crystal & system & method & effective coordination number of As & mean bond length of As [Å] \\
\hline
wz-Al$_{0.67}$Sc$_{0.33}$N alloyed with As at an anion fraction of 4.17% & stress-free, one quasi-random Al32Sc16N46As2 cell & r²SCAN+rVV10 & 4.7 & 2.427 \\